{"formula": "a-InGaZnO4 obtained at a quenching rate of 270 K ps⁻¹", "case": "Zn atom (bonded to 4 O; 2.03 Å from the defect) at an O vacancy (charge +2; the missing O was bonded to 1 In, 1 Ga and 1 Zn; nearest metals Zn at 2.0 Å, In at 2.3 Å, Ga at 2.5 Å, Zn at 3.1 Å and In at 3.3 Å)", "xc": "r²SCAN", "remark": "such values missed their lab check; a learned potential made the glass", "C_Q(⁶⁷Zn) [MHz]": 46.6, "ηQ": 0.18}